DFT results

We ran DFT-r2SCAN on neutral N(i) in ScInAlN3 (P3m1) (48-site supercell, all Δμ = 0 relative to the elemental phases) and found that its energy of formation is 2.7 eV.
When neutral V(Bi) in YBiO2F2 (P-4m2) (24-site supercell, all Δμ = 0 relative to the elemental phases) is calculated with DFT-HSE06 (remark: doubtful: it includes the strain energy of another functional's geometry), the energy of formation is 4.0 eV.
When neutral V(S) in ZnIn2SSe3 (P1) (35-site supercell, all Δμ = 0 relative to the elemental phases) is calculated with DFT-r2SCAN, the energy of formation is 2.3 eV.
We ran DFT-HSE06 on neutral Ca(Al) (5-fold site) in Ca2MgZn4Al3 (P-4m2) (30-site supercell, all Δμ = 0 relative to the elemental phases) (remark: doubtful: it includes the strain energy of another functional's geometry) and found that its energy of formation is 1.6 eV.
We ran DFT-PBEsol on neutral antisite vanadium on the Hf sublattice (site 1 of 2) in Hf4VC5 (I4/mmm) (50-site supercell, all Δμ = 0 relative to the elemental phases) and found that its energy of formation is 1.2 eV.
We ran WC on a neutral O vacancy (site 3 of 4) in BaAl4O7 (C2/c) (48-atom cell, from the pure elements) (remark: doubtful: it includes the strain energy of another functional's geometry) and found that its energy of formation is 6.0 eV.
We ran PET-OMat-S (machine-learned potential) on a neutral Bi vacancy in CoCuSnBi (P3m1) (36-atom cell, from the pure elements) and found that its energy of formation is 2.0 eV.
When neutral V(Pt) (site 2 of 3) in Mg3RhPt2 (P-3m1) (48-site supercell, all Δμ = 0 relative to the elemental phases) is calculated with r2SCAN+SOC (remark: doubtful: it includes the strain energy of another functional's geometry), the energy of formation is 1.8 eV.
When neutral H(i) in MgCd5S2Te4 (P1) (24-site supercell, all Δμ = 0 relative to the elemental phases) is calculated with optB86b-vdW (remark: doubtful: it includes the strain energy of another functional's geometry), the energy of formation is 1.6 eV.
When neutral V(S) in a sheet of WSTe (36-site supercell, all Δμ = 0 relative to the elemental phases) is calculated with DFT-PBEsol, the energy of formation is 3.1 eV.
When a neutral P interstitial in La5PSe4 (I4/mmm) (30-atom cell, from the pure elements) is calculated with DFT-r2SCAN, the energy of formation is 1.1 eV.
We ran DFT (LDA) on neutral H(i) in YPtZnAl2 (I4mm) (25-site supercell, all Δμ = 0 relative to the elemental phases) (remark: doubtful: it includes the strain energy of another functional's geometry) and found that its energy of formation is -0.1 eV.